An O monovacancy complexed with a Na-on-Zn substitution in zincite (zinc oxide) (charge 0, spin 1/2, about Cs symmetry, nucleus: O with 4 Zn at 1.93 to 2.01 Å, 3.24 Å from the atom with the most spin, mean of 2 alike) was studied in HSE06 (remark: this charge is never the stable one), where its net p-electron spin within the atom's projector augmented-wave sphere equals 0.022 electrons.
Within HSE06, Se on O's site in tetragonal PbTiO3 (space group P4mm) (on the 1b site with 1 Ti neighbours at a mean 1.76 Å) (remark: a further charge may be stable) is found to have a most positive stable charge of 6 e and a lowest stable charge state of 0.00 e.
Within r2SCAN, TiAl (titanium aluminide) (space group P4/mmm, no. 123) (L1₀, uniaxial tension along [101], other stresses relaxed) (remark: run without spin, though a magnetic state lies lower at the highest stress) is found to have a deformation energy ΔE at 13.8% strain in tension of 122.6 meV per atom, a deformation energy ΔE at 15% strain in tension of 139.2 meV per atom and a deformation energy ΔE at 17.5% strain in tension of 170.1 meV per atom.
Within rev-vdW-DF2, the band of the symmetric N-H stretch of NH2 bonded to Si (the higher in wavenumber of 2 such; one mode per cell) at the reacting site after the step N-H* + MoO2Cl2 → N-MoO2Cl* + HCl on Si(100)-(2×1), with one NH2 and one H on each dimer, and every NH2 on the same side of the row (1.2 nm² cell) (remark: not checked against measurements; the product may have lower forms) is found to have an IR band intensity per simulation cell (electric field along the surface normal) of 1.8 km/mol.
A Cl atom (in Cl2MoO2; bonded to Mo; one of 2 alike) of reacted MoO2Cl2 (turned into Cl3MoO2 (with Cl from the slab, on Si)) on Si0.5Ge0.5(100)-(2×1), with one Cl on each dimer atom (coverage 0.82 per nm²) was studied in HSE06 ΔSCF on r²SCAN+rVV10 geometries (remark: not checked against measurements; one random arrangement of the alloy; other products may be lower; less sure, as electrons probably drifted into a level that the hole pulls down), where its Cl 2p3/2 core-level shift (CLS) from the line of Cl bound to Mo in gas-phase MoO2Cl2 equals -2.64 eV.
Within PBEsol on rescaled r²SCAN geometries, an unsupported 1.11-nm-thick nanosheet with (001) faces, made of Al3Hf (space group I4/mmm, no. 139) (D022-ordered, 5-monolayer slab, Al termination at both surfaces, T = 300 K, current parallel to [010]) (remark: not checked against measurements) is found to have a width-normalised ballistic conductance for a chemical potential shift of -0.2 eV of 6.37 G₀/nm, a width-normalised ballistic conductance for a chemical potential shift of -0.1 eV of 6.34 G₀/nm, a width-normalised ballistic conductance for a chemical potential shift of +0.1 eV of 6.94 G₀/nm and a width-normalised ballistic conductance for a chemical potential shift of +0.2 eV of 6.11 G₀/nm.
A Ni-on-Sb substitution in rhombohedral antimony telluride (space group R-3m, no. 166) was studied in DD-RSH-CAM (remark: a further charge may be stable; this method missed its lab check), where its most positive stable charge equals 0.00 e and its lowest stable charge state equals -1 e.
Within HSE06 on r²SCAN geometries, an O atom (bonded to 3 In; 3.43 Å from the defect) at an O vacancy (charge 0; the missing O was bonded to 4 In; nearest metals In at 1.7 Å, In at 1.9 Å, In at 2.3 Å, In at 2.4 Å and Ga at 3.5 Å) in a-InGaO (In:Ga = 2:1) (remark: such values missed their lab check; a learned potential made the glass; it may ionize in a larger cell) is found to have a ¹⁷O quadrupolar coupling constant C_Q of 2.76 MHz.
An O atom (neighbours Ga at 1.83 Å (which has 4 O), In at 2.06 Å (5 O), In at 2.08 Å (6 O); 2.65 Å from the defect) at an O vacancy holding one H (charge -1; as H on metal; the missing O was bonded to 1 In, 1 Ga and 1 Zn; nearest metals Ga at 1.5 Å, Zn at 1.7 Å, In at 2.3 Å, Zn at 3.0 Å and Zn at 3.3 Å) in reduced-density amorphous InGaZnO4 (ρ = 5.24 g cm⁻³) was studied in LAK ΔSCF on r²SCAN geometries (remark: not checked against measurements; a learned potential made the glass; it may ionize in a larger cell; metals trap two of the electrons, and in HSE06 such forms are almost never as stable as charge +1; without the cell's charged background, about 0.2 eV higher per unit of positive charge), where its O 1s core-level binding energy shift relative to the O average in the defect-free film equals 0.11 eV.
Within ωB97M-V/SMD//B3LYP-D4, the third TS in the Hf-O bond-breaking reaction between HF2⁻(aq) and the HfO2 model cluster Hf(OH)3-OHf(OH)3 (4 further explicit waters, etchant at 1 mol/L, a path on which the metal first binds the new group; at this point: Hf-O breaks) is found to have a Hf-O Wiberg bond order (bond to the leaving group) of 0.11, an IAO partial charge of the central Hf of 1.79 e and an intrinsic atomic orbital (IAO) charge of the departing oxygen of -0.85 e.
the reaction Rh(C2H4)2(acac)* → Rh(C2H4)2* + acac* on Rh(100) (acac: acetylacetonate) was studied in optB88-vdW//rev-vdW-DF2 (remark: this method puts whole depositions too far uphill), where its reaction energy E_rxn, non-interacting separate adsorbates equals -0.70 eV.
The etch step (*O)3Si(CH3) + OH(g) → (*O)3Si(CH2•) + H2O(g) (OH• taking H) on α-cristobalite SiO2(101) surface with 4.9 single silanols/nm² (cell area 1.63 nm²) was studied in r²SCAN+rVV10, where its vacuum-aligned highest occupied level of the product slab, free of gaseous products equals -6.41 eV, its vacuum-referenced energy of the slab's lowest unoccupied state after reaction and desorption of any volatile product equals -3.18 eV and its Δμ_⊥ per cell (outward positive, post-step minus pre-step surface, any gas product gone) equals 0.00 e Å.